Calculated properties

AgZnInS₃ (P1)
functional: SCAN
calculated bandgap energy: 0.78 eV

W₃GaAl₃Ge₂ (C2), neutral Cᵢ, 27-atom cell, from the pure elements
functional: SevenNet-0 (machine-learned potential)
defect formation enthalpy ΔHf: 1.72 eV

SrIrZnSn (R3m)
functional: MACE-MPA-0 (machine-learned potential)
ΔHf: -0.40 eV/atom

MgLa₂Zn₃In₄ (C222), Cd(In) (site 2 of 3), 1 in 12
functional: HSE06
substitution energy: 0.26 eV

Ba₂FeBiO₆ (Fm-3m), (110) surface plane, 5.8 Å film
functional: PBEsol
remark: not the ground state
net magnetization: 0.30 Bohr magnetons per atom

HfZrTi₄N₆ (Cm)
functional: MS2
remark: doubtful: it includes the strain energy of another functional's geometry
ΔHf: -1.81 eV/atom

TeSe₂ (C2), neutral V(Te), 24-atom cell, Te-rich
functional: r2SCAN+D3(BJ)
defect formation enthalpy ΔHf: 1.46 eV

Ag₈Sn (I4/mmm), (001) surface plane, 6.1 Å film
functional: HISS
work function Φ: 4.09 eV

Hf₄C₂AsTe (P-6m2), (11-20) surface plane, 8.6 Å film
functional: HSE12s
calculated bandgap energy: 0.00 eV

Cd₂GeSe₄ (I-42m), (101) surface plane, 15.7 Å film
functional: PBEsol
calculated bandgap energy: 1.41 eV

Mg2ZnS2Se (Cmc21)
functional: HSE06
calculated bandgap energy: 3.86 eV

Zr₄AuGe (P4/mcc), Al(Ge), 1 in 4
functional: PBEsol
substitution energy: 1.29 eV